| crystal | symmetry | case | functional | remark | result |
|---|---|---|---|---|---|
| (100) slab in vacuum with 8 cation layers cleaved from bulk α-PbO₂-type TiO₂ (space group Pbcn) | - | pristine surface, indexed using lattice parameters 4.5, 5.5 and 4.9 Å | one-shot HSE06 on r2SCAN+rVV10 orbitals and geometries | not checked against measurements; these methods wrongly put other TiO2 phases below rutile | energy relative to bulk rutile (P42/mnm) 259.7 meV per cation; E_bulk(parent crystal) − E_bulk(rutile, P42/mnm) -8.7 meV per cation |
| HfO2 | Pca21 | interstitial O, charge +1, spin 1/2, about C1 symmetry, nucleus: O with 1 O at 1.32 Å and 2 Hf at 2.14 to 2.19 Å, part of the defect and with the most spin | DD-PBE0 on HSE06 geometries | this charge is never the stable one; the electron may be partly the host's own | isotropic part of the ¹⁷O hyperfine tensor -39.7 MHz; anisotropic part b of the ¹⁷O hyperfine interaction (A∥ = a_iso + 2b) -87.9 MHz; Voronoi atomic spin population ρ 0.482 electrons |
| low-density non-crystalline InGaZnO₄ (mass density 5.53 g/cm³) | - | H atom (of a hydroxyl; nearest O at 0.974 and 1.80 Å; its O has Zn at 1.99 Å (which has 4 O), Zn at 2.05 Å (4 O), In at 2.50 Å (4 O)) at interstitial H (charge -1; as a hydroxyl; nearest metals Zn at 2.5 Å, Zn at 2.5 Å, In at 2.6 Å, Ga at 2.7 Å and Ga at 2.9 Å) | HSE06 on r2SCAN geometries | such values missed their lab check, which had only other elements; a learned potential made the glass; metals trap two of the electrons, and in HSE06 such forms are almost never as stable as charge +1 | ²H NMR quadrupolar coupling parameter C_Q 0.264 MHz; electric-field-gradient (EFG) asymmetry η 0.04 |
| gas-phase dissociative ionization e⁻ + MoO2(acac) → MoO2 + acac⁺ (rearranged) + 2 e⁻ | - | acac: acetylacetonato | PBE0-D3(BJ)//ωB97X-D3(BJ) | not checked against measurements | 0 K thermochemical limit for the reaction 13.54 eV |
| α-cristobalite SiO2(101) with 4.9 single silanols per nm² | - | reaction O-MoCl2(OH)2* + H2O → O-MoCl(OH)3* + HCl (co-reactant's ligand exchange; following O-H* + MoCl5 → O-MoCl4* + HCl and then O-MoCl4* + H2O → O-MoCl3(OH)* + HCl and then O-MoCl3(OH)* + H2O → O-MoCl2(OH)2* + HCl; the grafted Mo is bonded to one O of the surface), 1.63 nm² cell | r2SCAN+rVV10 | other bonds change too | Mo-O bond length of the newly formed bond in the product 1.92 Å |
| Ir | No. 225 | free-standing wire, 1.24 nm across and running along [110],, 23 atoms per unit cell, T = 300 K, transport along the wire axis | r2SCAN | not checked against measurements; magnetic here, unlike the bulk, perhaps spuriously; functionals differ widely on its moments; its moments gain little, and may vanish with more k-points; a lower magnetic state may have been missed | ballistic conductance 25.5 G₀; ballistic Landauer conductance per cross-sectional area G/A 1.64 ×10¹⁵ S/m²; area-normalized ballistic conductance relative to bulk 0.817; conductivity relative to bulk at the same constant relaxation time 0.548; relative contribution of the majority spin channel to the total ballistic conductance 52 % |
| CH₂CHCH on Hf/N-terminated HfN(100) | - | - | r2SCAN+rVV10//rev-vdW-DF2 | the same calculation in rev-vdW-DF2 missed its lab check | ΔEf [CH₄(g)/H₂(g) reference] 2.62 eV |
| InP | No. 216 | [100] compression with full transverse and shear relaxation | r2SCAN | - | compressive load per unit instantaneous area at 0.8% axial shortening 0.47 GPa; compressive load per unit instantaneous area at 2% axial shortening 1.16 GPa; compressive load per unit instantaneous area at 4% axial shortening 2.17 GPa; compressive load per unit instantaneous area at 6% axial shortening 3.09 GPa; compressive load per unit instantaneous area at 8% axial shortening 3.87 GPa; compressive load per unit instantaneous area at 10% axial shortening 4.55 GPa |
| gas-phase dissociative electron attachment e⁻ + TaF4(OtBu) → TaF4 + OtBu⁻ | - | - | r2SCAN-D4//ωB97X-D3(BJ) | not checked against measurements | 0 K thermochemical limit for the reaction 3.00 eV |
| reaction Ru(chd)(CO)3(g) + 6 AlH3(N(CH3)3)(g) → RuAl6(s) + C6H6(g) + 6 N(CH3)3(g) + 3 CO(g) + 10 H2(g) | - | chd: 1,3-cyclohexadiene | ωB97M(2) with measured sublimation enthalpies and rev-vdW-DF2's formation energy of the solid | the same calculation in ωB97M-V missed its lab check | ΔHr at 298 K 0.84 eV |
| gas-phase bond fission of GeH₃F yielding GeH₃ + F | - | - | r2SCAN-D4//ωB97X-D3(BJ) | not checked against measurements | 0 K bond dissociation energy 5.26 eV |
| amorphous indium gallium zinc oxide with an atomic ratio of In:Ga:Zn = 5:1:6 | - | 9 non-hydroxyl O atoms (those within 4 Å of the defect) at interstitial H (charge -1; as a hydroxyl; nearest metals Zn at 2.3 Å, Zn at 2.4 Å, In at 2.7 Å, In at 2.7 Å and In at 3.1 Å) | r2SCAN | not checked against measurements; a learned potential made the glass; metals trap two of the electrons, and in HSE06 such forms are almost never as stable as charge +1; includes a lasting rearrangement of the glass; without the cell's charged background, about 0.2 eV higher per unit of positive charge | average initial-state O 1s core-level binding energy shift relative to the same atoms in the defect-free structure -0.03 eV |
| lone ruthenium adatom on monolayer WSe₂ | - | - | transition-state theory on PBEsol with r2SCAN+rVV10's prefactor | the same calculation in r2SCAN+rVV10 missed its lab check on barriers | single-path hopping rate in the most favourable direction at 25 °C 7.6e-08 s⁻¹; single-path hopping rate in the most favourable direction at 100 °C 0.00091 s⁻¹; single-path hopping rate in the most favourable direction at 250 °C 41 s⁻¹; single-path hopping rate in the most favourable direction at 400 °C 15000 s⁻¹ |
| gas-phase bond fission of OsCl₃ yielding OsCl₂ + Cl | - | - | CCSD(T)//ωB97X-D3(BJ) | not checked against measurements | 0 K bond dissociation energy 2.97 eV |
| In-Zn-O in the amorphous phase (In:Zn at. ratio 1:3) | - | Zn atom (bonded to 4 O; 3.08 Å from the defect) at an O vacancy holding two H (charge +2; as one H on metal and a hydroxyl; the missing O was bonded to 3 In and 1 Zn; nearest metals Zn at 2.1 Å, In at 2.1 Å, In at 2.2 Å, In at 2.7 Å and Zn at 2.8 Å) | r2SCAN | such values missed their lab check; a learned potential made the glass | ⁶⁷Zn quadrupole coupling constant (C_Q) 30.9 MHz; electric-field-gradient (EFG) asymmetry η 0.28 |
| CoCp adsorbed on Si-terminated CoSi2(111) precovered with 2.0 Co(Cp) per nm² | - | supercell area of 1.49 nm² | optB88-vdW//rev-vdW-DF2 | the same calculation in rev-vdW-DF2 missed its lab check on clean surfaces; the clean surface's cell may differ in width | change in adsorption energy relative to the clean surface (positive = weaker binding) 0.39 eV |
| HfSiO4 | I41/amd | interstitial B | r2SCAN with HSE06 band edges | a lower state may be missing; a charge may not be stable | zero-phonon transition energy for hole capture by the q = -2 defect 5.81 eV; relaxation energy for hole capture in charge state -2 1.61 eV; free-to-bound emission linewidth at 300 K (hole capture in charge state -2) 0.83 eV |
| one In atom on free-standing monolayer 1H-WSe2 with a vacancy of one W and three of its Se neighbours (cut from the upper face) | - | at the transition state for passing through | r2SCAN+rVV10 | - | distortion energy of the sheet 0.48 eV |
| bare W(110) surface | - | tetrakis(dimethylamido)molybdenum adsorbed on a full inhibitor layer of butanethiol (bound by BuSH → C4H9* + S* + ½ H2; 2.7 per nm²), surface cell area 1.48 nm² | r2SCAN+rVV10 | - | minimum molecule–inhibitor H–H distance 2.14 Å; vertical distance of the precursor's Mo above the undisturbed layer's highest heavy atom 2.4 Å; total Bader charge of the adsorbed molecule 0.20 e |
| 2×1-reconstructed (100) face of silicon with one hydrogen atom chemisorbed on every dimer atom | - | band of the antisymmetric Si-O stretch of O bonded to C and Si (mixed with the skeletal bend at Si bonded to C, two O and Si; one mode per cell) at the reacting site after the step Si-H* + Si(nPr)(OMe)3 → Si-Si(nPr)(OMe)2* + MeOH, 1.2 nm² surface cell | PBEsol | the product may have lower forms | mean bond length ⟨r⟩ of the stretching bonds 1.657 Å |
| an adatom of F on free-standing monolayer 1T-ZrS2 | - | - | r2SCAN+rVV10 | depends on the cell's size; the carrier is lower when delocalised; the same atoms are lower as another defect; such values missed their lab check | ε(2+/+) − Ev -0.77 eV; Ec − ε(2+/+) 2.31 eV; absolute (+2/+1) transition level (vacuum level = 0) -7.57 eV |
| tetragonal (P42/nmc) Hf0.5Zr0.5O2 with Gd on 6.25% of the cation sites and compensating vacancies on 1.56% of the O sites | - | clamped to the polar phase's (001) plane at 0% biaxial strain, in its own lowest orientation, one quasi-random Hf15Zr15Gd2O63 cell | r2SCAN | the same calculation in r2SCAN+rVV10 missed its lab check; the tetragonal cell is distorted, and is tetragonal only on average | mean static dielectric constant at fixed strain 33.8; static ε^S33 in the film frame, with the fourfold axis in the film plane 40.6; lowest principal static κ at fixed strain 20.7; intermediate principal low-frequency dielectric constant at constant strain, ionic plus electronic 39.8; largest principal static dielectric constant at fixed strain 40.8 |
| clean surface of Al₂O₃ in the amorphous phase | - | surface Al atom (bonded to 5 O; 0.9 Å below the surface's top heavy atom) | PBEsol ΔSCF on r2SCAN+rVV10 geometries | one small patch, and a learned potential made the glass; its calibration, in a metal, may not carry over | vacuum-referenced Al 2p3/2 core-level binding energy calibrated against one experimental peak 79.60 eV |
| second intermediate in the aqueous cleavage of the Si-O bond of Si(OH)3-OH by H3PO4 | - | 3 further explicit waters, etchant at 1 mol/L, associative path; at this point: adduct | ωB97M-V/SMD//B3LYP-D4 | - | Si–O(leaving group) Wiberg bond index 0.31; q_IAO(central Si) 1.89 e; IAO-derived partial atomic charge on the O being displaced -0.70 e |